Simulation summary

We ran r2SCAN on Ti2AgLi3Cs4Te8 (space group C2) (+2% biaxial strain in the (001) plane) and found that its d_max from Te to its first coordination shell is 2.839 angstrom and its lattice strain perpendicular to the (001) planes is -1.660 %.
We ran r2SCAN on cesium hexafluororhenate(IV) (Cs2ReF6) (space group P-3m1) and found that its largest local spin magnetic moment μ_spin is 2.568 μ_B.
We ran GFN1-xTB (tight binding) on BiSe2 (space group C2/m) (+1.5% biaxial strain in the (001) plane) and found that its mean atomic volume is 24.0 Å^3/atom.
When FePt5 (space group Cmmm) is calculated with EAM (force field), the isotropic shear modulus μ (Hill approximation) is 75.29 GPa, the VRH-averaged elastic modulus E is 207.4 GPa, the Poisson's ratio (Voigt–Reuss–Hill average) is 0.378, the longitudinal wave velocity of the polycrystalline aggregate is 4.375 km s⁻¹, the aggregate shear-wave velocity VS is 1.941 km s⁻¹ and the Debye characteristic temperature from elastic data is 268.8 K.
When TiMnO4 (space group P21/c) is calculated with TPSS, the largest local spin magnetic moment μ_spin is 2.569 μ_B.
We ran PBEsol on AgLa3O6 (space group P2/m) and found that its hole effective mass mh* harmonically averaged over directions is 2.192 m_e, its isotropic shear modulus μ (Hill approximation) is 46.95 GPa, its VRH-averaged elastic modulus E is 124.8 GPa, its Poisson's ratio (Voigt–Reuss–Hill average) is 0.329 and its longitudinal wave velocity of the polycrystalline aggregate is 5.190 km s⁻¹.
We ran PET-MAD-S 1.6+D3(BJ) (machine-learned potential) on AgAsF4 (space group P4/mmm) (remark: without LO-TO splitting) and found that its highest phonon wavenumber at q = 0 (without LO–TO splitting) is 421 1/cm.
When Ag3Pt4Ir (space group P3m1) (+1.5% biaxial strain in the (0001) plane) is calculated with PET-OMat-S (machine-learned potential), the mean atomic volume is 16.4 Å^3/atom.
When Au2SnSb2 (space group R-3m) (+3% biaxial strain in the (0001) plane) is calculated with r2SCAN, the lattice parameter a is 4.269 angstrom, the cell length c is 23.25 angstrom, the ρ is 10.26 g/cm³, the average nearest-neighbor distance is 2.867 angstrom, the shortest Sb nearest-neighbour distance is 2.870 angstrom and the d_max from Sb to its first coordination shell is 3.105 angstrom.
We ran r2SCAN on SrGeS2 (space group P4/mmm) and found that its formation energy per atom is -1.21 eV/atom.
We ran r2SCAN+D3(BJ) on ZrVTiTaS8 (space group P2/m) and found that its formation energy per atom is -1.44 eV/atom.
We ran rMS-RPBEl on Pb2BaTe3 (space group P-3m1) (-0.5% biaxial strain in the (0001) plane) and found that its mean atomic volume is 38.0 Å^3/atom.